Q: What does r²SCAN+rVV10 give for MnS6F2 [C2/m]?
A: The shortest center-to-vertex distance in the Mn coordination polyhedron is 2.156 Å and the longest Mn–neighbour distance in the first coordination sphere is 2.156 Å.